DFT results

Formula	Symmetry	Theory	Result
Na2BiPuO6	#146	r2SCAN	magnetic moment 0.0 μB per atom
YMn2Pd9	#123	r2SCAN	largest spin moment within a sphere 4.19 μB
MoNiRu2	#123	r2SCAN	formation energy 0.0 eV per atom
ZrRuIrZn	#47	r2SCAN	shear modulus 74.9 GPa; Young's modulus 200 GPa; Poisson ratio 0.34; density 12.2 g/cm³; hydrostatic bulk modulus 206 GPa; universal anisotropy index 1.2
Zn3Ga2	#166	r2SCAN	states at the Fermi level 0.22 per eV per atom
Ac2C2I	#15	r²SCAN+rVV10	electrons per atom (filled shells, Ac 6d) 2.0; electrons per atom (filled shells, Ac 5f) 0.3; band centre from the Fermi level (filled shells, Ac 5f) -3.49 eV; electrons per atom (filled shells, C 2p) 3.0; electrons per atom (filled shells, I 5p) 5.1; band centre from the Fermi level (filled shells, I 5p) -5.22 eV
La2MgAu4Sn	#164	r2SCAN	width of hyperbolic range 0.00 eV; mean interband ε2 from 800 to 2500 nm 33
SrMg9Al3	#12	r2SCAN	volume 23 Å³ per atom